* 4H-silicon carbide (P6<sub>3</sub>mc), Na substituting for C, 4H polytype, hexagonal (h) C site, charge +2, 1 unpaired electron, Na relaxed off the site, like an interstitial beside a vacancy, no free-carrier scattering, 1e20 defects/cm³, averaged over directions: HSE06 (partly with r2SCAN force constants) + T-matrix and Boltzmann transport (remark: the same calculation in r2SCAN missed its lab check on dopants that give free carriers; the defect's scattering is probably a little low; leaves out scattering by the defect's spin or reorientation; may not be converged in the phonon mesh; from a small supercell, whose images affect the defect strongly; rough, as a distortion around the defect is nearly unstable) suppression of the phonon thermal conductivity at 300 K 70 %, extra thermal resistivity at T = 300 K 5.0 m K/kW